First-principles data

monoclinic InGa<sub>2</sub>AlAs<sub>4</sub> in C2/m / r2SCAN+SOC (remark: doubtful: it includes the strain energy of another functional's geometry) / formation energy -0.07 eV per atom
ZrGe2 in Cmcm / SOGGA / formation energy -0.76 eV per atom
hexagonal TiWRuC in P-6m2 / WC / formation energy -0.40 eV per atom
trigonal strontium arsenide in P-3m1 / AM05 (remark: doubtful: it includes the strain energy of another functional's geometry) / formation energy -1.06 eV per atom; vs observed: Sr3As2 (phase not stated): formation enthalpy -147.3 kcal/mol, or -1.278 eV/atom (298 K)
CdLa2 in Cmcm / optB86b-vdW (remark: doubtful: it includes the strain energy of another functional's geometry) / formation energy -0.22 eV per atom
tetragonal VSbO<sub>5</sub> in P4/nmm / vdW-DF2 / formation energy -1.74 eV per atom
cubic Laves phase TiCo<sub>2</sub> / TPSS (remark: doubtful: it includes the strain energy of another functional's geometry) / formation energy -0.29 eV per atom
trigonal Mo<sub>2</sub>Ru<sub>3</sub>Ni in P3m1 / DFT (r2SCAN) / formation energy 0.13 eV per atom
hexagonal MgCo<sub>6</sub>P<sub>4</sub> in P-6m2 / DFT-PBEsol / formation energy -0.74 eV per atom
tetragonal Y<sub>3</sub>ScPt<sub>4</sub> in P4/mmm / DFT-PBEsol / formation energy -1.17 eV per atom
tetragonal Mo<sub>5</sub>GeSi<sub>4</sub> in P4/mmm / r2SCAN+rVV10+SOC (remark: doubtful: it includes the strain energy of another functional's geometry) / formation energy -0.01 eV per atom
monoclinic MgCd<sub>2</sub>HgSSe<sub>3</sub> in Pm / DFT (LDA) / formation energy -0.67 eV per atom